Computed values

LaNiC2 (space group Cc) by DFT-r2SCAN → resistivity at 300 K of a square wire 8 nm wide in r2SCAN 111.4 μΩ cm
ZrCuSn (space group P63mc) by DFT-r2SCAN → resistivity at 300 K of a square wire 8 nm wide in r2SCAN 29.2 μΩ cm
thorium tin arsenide (ThSnAs) (space group P4/nmm, no. 129) by DFT-r2SCAN → resistivity at 300 K of a square wire 8 nm wide in r2SCAN 41.0 μΩ cm
lead niobium selenide (PbNbSe2) (space group P-6m2, no. 187) by DFT-r2SCAN → resistivity at 300 K of a square wire 8 nm wide in r2SCAN 52.2 μΩ cm
K-Au compound KAu2 (space group Fd-3m, no. 227) by DFT-r2SCAN → resistivity at 300 K of a square wire 8 nm wide in r2SCAN 47.0 μΩ cm
BaNiSn2Sb (space group I4mm) by DFT-r2SCAN → resistivity at 300 K of a square wire 8 nm wide in r2SCAN 32.5 μΩ cm
AcNiSi3 (space group I4mm) by DFT-r2SCAN → resistivity at 300 K of a square wire 8 nm wide in r2SCAN 22.3 μΩ cm
Li-Pt-Ga-Al compound LiPtGaAl (space group F-43m, no. 216) by DFT-r2SCAN → resistivity at 300 K of a square wire 8 nm wide in r2SCAN 19.5 μΩ cm
Zr-Ga compound ZrGa2 (space group Cmmm, no. 65) by DFT-r2SCAN → resistivity at 300 K of a square wire 8 nm wide in r2SCAN 30.0 μΩ cm
Ba-Ir-Sn compound BaIrSn3 (space group I4mm, no. 107) by DFT-r2SCAN → resistivity at 300 K of a square wire 8 nm wide in r2SCAN 38.4 μΩ cm
thorium palladium silicide (Th2PdSi3) (space group P6/mmm, no. 191) by DFT-r2SCAN → resistivity at 300 K of a square wire 8 nm wide in r2SCAN 58.9 μΩ cm
Li-Ho-In compound LiHoIn2 (space group Cmcm, no. 63) by DFT-r2SCAN → resistivity at 300 K of a square wire 8 nm wide in r2SCAN 40.9 μΩ cm
rhodium silver hydride (RhAgH2) (space group R-3m, no. 166) by DFT-r2SCAN → resistivity at 300 K of a square wire 8 nm wide in r2SCAN 16.9 μΩ cm
hafnium tantalum carbide (HfTa2C2) (space group R-3m, no. 166) by DFT-r2SCAN → resistivity at 300 K of a square wire 8 nm wide in r2SCAN 36.2 μΩ cm
Ta-Tc-Os compound Ta2TcOs (space group Fm-3m, no. 225) by DFT-r2SCAN → resistivity at 300 K of a square wire 8 nm wide in r2SCAN 43.7 μΩ cm
P2SiW3 (space group P-62m, no. 189) by DFT-r2SCAN → resistivity at 300 K of a square wire 8 nm wide in r2SCAN 18.1 μΩ cm
Hf-Ag compound HfAg (space group P4/nmm, no. 129) by DFT-r2SCAN → resistivity at 300 K of a square wire 8 nm wide in r2SCAN 29.3 μΩ cm
BaInGa3 (space group I4mm) by DFT-r2SCAN → resistivity at 300 K of a square wire 8 nm wide in r2SCAN 41.0 μΩ cm
CSc2Sn MAX phase by DFT-r2SCAN → resistivity at 300 K of a square wire 8 nm wide in r2SCAN 34.9 μΩ cm
RhCu7Be8 (space group Pm-3m) by DFT-r2SCAN → resistivity at 300 K of a square wire 8 nm wide in r2SCAN 19.5 μΩ cm
Li-Mg-Pt-Al compound LiMgPtAl (space group F-43m, no. 216) by DFT-r2SCAN → resistivity at 300 K of a square wire 8 nm wide in r2SCAN 17.9 μΩ cm
SrIrSi (space group P4/nmm) by DFT-r2SCAN → resistivity at 300 K of a square wire 8 nm wide in r2SCAN 31.5 μΩ cm
Li-Pd-In compound LiPdIn2 (space group Fm-3m, no. 225) by DFT-r2SCAN → resistivity at 300 K of a square wire 8 nm wide in r2SCAN 20.8 μΩ cm
Zr4InC2S (space group P-6m2) by DFT-r2SCAN → resistivity at 300 K of a square wire 8 nm wide in r2SCAN 31.1 μΩ cm